Calculated properties

Compound, Symmetry, System, Method, Result
CsK2TlCl4, "P2/m, no. 10", "(010) biaxial strain, ε = +1.5%", PBEsol0, computed lowest direct band-gap energy E_dir 5.690 eV; median of the optical transition energies 10.77 eV
C3H6N8, "P-1, no. 2", at a pressure of 1 GPa, DD-RSH-CAM, computed lowest direct band-gap energy E_dir 7.033 eV